- barium yttrium silver selenide (BaYAgSe3) in Cmcm, No. 63: r2SCAN K0 47 GPa
- Cu-Ag compound Cu17Ag23 in P1, No. 1: r2SCAN net magnetic moment μ 0.00 Bohr magnetons per atom
- Te2SeO7 in Pmn2_1, No. 31, (010) surface: r²SCAN+rVV10 surface energy γ 0.35 J m⁻²
- titanium vanadium oxide (Ti3V2O9) in C2/c, No. 15: HSE06 maximum on-site magnetic moment 1.45 μ_B, Js 0.00 T, E(lowest non-FM order) − E(FM) -5 meV per magnetic atom
- Cu3Mn3O8 in C2/m: r2SCAN enthalpy of formation -1.52 eV per atom
- Ho2O2S in P-3m1: HSE06 (remark: 4f levels left out) calculated smallest valence-to-conduction band separation at the same k-point 4.32 eV
- Ca2GeO4 (dicalcium germanate) in Pnma, No. 62, ion: Cu, by: interstitial, directions: 1: HSE06 (on a learned potential's structures, which DFT didn't relax again where its forces were small, with any size correction from that potential's own relaxations, and in HSE06's lattice) lowest barrier to long-range interstitial Cu migration with the HSE06 hybrid functional 0.307 eV
- Sc17HfB36 in R-3m: r2SCAN density 4.08 g/cm³, energy relative to competing phases 1 meV per atom, energy of cohesion 6.43 eV per atom, DOS at EF 0.30 per eV per atom
- ordered Cd0.2Zn0.8S in Cmc2_1, No. 36: r2SCAN net magnetic moment μ 0.00 Bohr magnetons per atom
- BaPbO3 in Imma: r2SCAN K0 117 GPa
- Ti6GaGe in P-6m2, (0001) surface: RPBE DFT-RPBE adsorption energy Ead of molecularly adsorbed H2O -0.48 eV
- FeGe in Pnma: r2SCAN enthalpy of formation 0.06 eV per atom
- lead iridium oxide (Pb2IrO6) in P4_2/mnm, No. 136, neutral V_O defect, O-rich: r2SCAN defect formation enthalpy ΔHf 2.50 eV
- hafnium molybdenum silicide (Hf2Mo3Si4) in Pnma, No. 62: r2SCAN net magnetic moment μ 0.00 Bohr magnetons per atom
- TcSi15C16 in I-43m: r2SCAN mean atomic volume 10.5 Å³ per atom
- aluminum hafnium nitride (AlHf3N2) in P6_3/mmc, No. 194: r2SCAN elongation of the equilibrium morphology 1.28, flatness of the equilibrium crystal habit 1, dominant facet family's share of the equilibrium crystal shape (ECS) area 48 %, weighted surface energy of the Wulff shape 1.966 J m⁻², energy of formation for a particle 5 nanometres in size -1.186 eV per atom, ECS sphericity 0.93
- zinc aluminum telluride (Zn3Al2Te6) in R3, No. 146: r²SCAN+rVV10 enthalpy of formation -0.52 eV per atom
- cobalt rhodium molybdenum sulfide (Co8Rh15MoS32) in R-3m, No. 166: r2SCAN density 5.47 g/cm³, energy relative to competing phases 19 meV per atom, energy of cohesion 4.53 eV per atom
- GeTe (germanium monotelluride) in Cmcm, No. 63, (130) surface: r²SCAN+D4 surface energy γ 0.24 J m⁻²
- Ce-Mg-Cu compound Ce2MgCu2 in P4/mbm, No. 127: r2SCAN (remark: the magnetic order is undecided) net magnetic moment μ 0.00 Bohr magnetons per atom
- Ca-Zr-Ir compound CaZr2Ir2 in I4/mmm, No. 139: r2SCAN K0 97 GPa
- Sc-Os-Rh compound Sc2OsRh in Fm-3m, No. 225: r2SCAN enthalpy of formation -0.74 eV per atom
- manganese aluminum silicide (Mn2AlSi) in I4/mmm, No. 139, (112) surface: r2SCAN (remark: on (112), next to Mn) energy barrier for CH4 dissociation from the molecularly adsorbed state (r²SCAN) 1.16 eV, r2SCAN E_act for surface dissociation of CH4 (gas-phase initial state) 1.106 eV, r2SCAN saddle-point energy for CH4 dissociation 1.11 eV
- Ti-Nb-Mo compound TiNb2Mo in Fm-3m, No. 225: r2SCAN mean atomic volume 17.1 Å³ per atom
- cesium mercury telluride (Cs2HgTe) in Fm-3m, No. 225, (110) surface: r²SCAN+rVV10 surface energy γ 0.27 J m⁻²
- Ta-Ga compound Ta3Ga in Cmcm, No. 63: r2SCAN density 14.60 g/cm³, energy relative to competing phases 128 meV per atom, energy of cohesion 6.78 eV per atom, DOS at EF 0.58 per eV per atom
- strontium niobium oxide (Sr3Nb2O7) in I4/mmm, No. 139, (103) surface: r2SCAN surface energy γ 1.11 J m⁻²
- strontium copper cadmium phosphide (Sr17Cu18CdP18) in P-3m1, No. 164, (01-11) surface: r2SCAN surface energy γ 0.93 J m⁻²
- Ca12SO11F12 in P1, No. 1: HSE06 calculated bandgap 4.81 eV
- K2AsH in Cmcm, No. 63: r2SCAN net magnetic moment μ 0.00 Bohr magnetons per atom
- lanthanum telluride (La3Te4) in I-43d, No. 220: PBEsol density 7.13 g/cm³, energy relative to competing phases -17 meV per atom, DOS at EF 0.89 per eV per atom
- MoV6BiSr4O22 in P1, No. 1: r2SCAN G 36 GPa, modulus of elasticity 93 GPa